DFT results

Li2Mg2TeO6 (C2/m, No. 12) was studied in DFT (r2SCAN), where its theoretical band gap equals 3.95 eV. C19H14F3OP (P-1) was studied in hybrid DFT (HSE06), where its theoretical band gap equals 4.95 eV.